{"compound": "Si dangling bond with back-bonds to two Si and one Ge near the interface between SiO2 and Si0.5Ge0.5(001) pseudomorphic to Si", "system": "0.8 Å into the Si0.5Ge0.5 from interface 2, total charge 0, reaction: Si• + HCl → Si-Cl + H", "method": "RPBE", "remark": "one path at one site in one model; not checked against measurements", "E(separated products) − E(separated reactants) [eV]": 1.80}
{"compound": "Si0.75Ge0.25(001)/SiO2 interface with Si0.75Ge0.25 pseudomorphically strained to Si", "system": "Si dangling bond (backed by two Si and one Ge, a centre of the Pb family) near the interface, 0.9 Å into the Si0.75Ge0.25 from interface 1, total charge 0, reaction: Si• + HF → Si-F + H", "method": "r2SCAN meta-GGA", "remark": "one path at one site in one model; not checked against measurements", "E(separated products) − E(separated reactants) [eV]": 0.25}
{"compound": "silicon dangling bond with two Si neighbors and one O neighbor, near the interface of a HfO2/SiO2 bilayer on Si(001)", "system": "0.6 Å into the Si from interface 1, the upper (001) face of Si against SiO2, total charge 0, reaction: Si• + H2 → Si-H + H", "method": "LC-ωPBE", "remark": "one path at one site in one model; the same calculation in HSE06 missed its lab check", "E(separated products) − E(separated reactants) [eV]": 0.89}
{"compound": "dangling bond on an N atom bonded to two Si, near Si3N4/polar-GaN interfaces", "system": "5.5 Å into the amorphous Si3N4 from interface 1, the Ga face, (0001), of GaN against Si3N4, total charge 0, reaction: N• + H2 → N-H + H", "method": "r²SCAN+rVV10", "remark": "one path at one site in one model; not checked against measurements", "E(separated products) − E(separated reactants) [eV]": -0.02}
{"compound": "near-interface Ge dangling bond (back bonds: 2 Ge, 1 O) in GeO2 on Ge(001)", "system": "0.9 Å into the Ge from interface 1, total charge 0, reaction: Ge• + H2 → Ge-H + H", "method": "RPBE", "remark": "one path at one site in one model; not checked against measurements", "E(separated products) − E(separated reactants) [eV]": 1.94}